Simulation summary

[DFT-HSE06] rhombohedral GeSi₆C (112̄0) (space group R3m), d_slab = 7.4 Å (remark: doubtful): computed energy gap = 0.2 eV
[DFT-r2SCAN] Co2NiAl (space group R3m), (11-20) surface, 6.4 Å film: DOS near EF (about ±0.2 eV) = 0.748 states/eV per atom, spin polarization near EF = -45.36 %, maximum atom-resolved spin moment = 2.097 Bohr magnetons
[PET-OMAD-S (machine-learned potential)] tetragonal Ba₂AuSb (space group P4/mmm), substitutional Sr impurity at the Ba site (Sr_Ba), 1/16 substitution: substitution energy = 0.0 eV
[DFT-HSE06] tetragonal Ca₂Ir₃AuGe₄ (space group P4̄m2), neutral Xe in an interstitial position (Xeᵢ), cell size N_atoms = 30: DOS near EF (about ±0.4 eV) = 0.333 states/eV per atom
[MACE-MPA-0 (machine-learned potential)] MnN (space group I4/m), (110) surface, 10.5 Å film: specific surface energy = 0.4 J/m^2
[DFT-HSE06] monoclinic AgInSO (space group P2/m) (remark: doubtful: the cell's symmetry or starting geometry may have kept it from a lower structure): E_form = -0.7 eV atom⁻¹
[r2SCAN+D3(BJ)] monoclinic WMo₂S₃Te₃ (space group Cm), nanosheet, 2-layer slab: average nearest-neighbor distance = 2.515 Å, separation of the outermost nuclei along the surface normal = 10.04 Å, average interlayer distance d = 6.681 Å
[rigid-ion Morse (force field)] orthorhombic Li₂SiO₃ (110) (space group Cmc2₁), d_slab = 4.7 Å: specific surface energy = 1.0 J/m^2
[DFT-HSE06] tetragonal Hf₂PdAu₃ (110) (space group P4mm), d_slab = 9.9 Å (remark: doubtful: it includes the strain energy of another functional's geometry): specific surface energy = 1.5 J/m^2
[HISS] hexagonal HfAu₂Al (101̄0) (space group P6₃/mmc), d_slab = 11.4 Å: computed energy gap = 0.0 eV
[DFT-r2SCAN] orthorhombic MgHg₂S₃ (space group Imm2): E_form = -0.7 eV atom⁻¹
[AM05] rhombohedral silver fulminate (AgNCO), substitutional P impurity at the O site (P_O), 1/6 substitution: computed widest gap in the density of states around EF = 1.273 eV, computed E_LUMO − E_HOMO = 0.000 eV
[DFT-r2SCAN] Sc3Al3SiN5 (space group Cm), far pair (remark: doubtful: it includes the strain energy of another functional's geometry): binding energy Eb of the defect pair (negative for attraction) = -1.832 eV
[rev-vdW-DF2] monoclinic Lu₄SiCCl₄ (space group P2/m): avg. distance from C to its 6 NNs = 2.487 Å, avg. distance from Si to its 6 NNs = 2.696 Å
[DFT-r2SCAN] rhombohedral RbLaTl₂Br₆ (space group R3), substitutional Sr impurity at the Rb site (Sr_Rb), 1/4 substitution: lattice parameter a = 8.350 Å, c-axis length = 20.34 Å, mean dopant–neighbour distance over the 6 closest atoms = 3.079 Å, relative change in mean atomic volume = -2.631 %
[DFT-r2SCAN] GdOs2 (space group P63/mmc): magnetic moment per atom = 2.3 μ_B/atom [experimental value: saturation moment per atom 2.23 μB (MgZn2 type, 0 K)]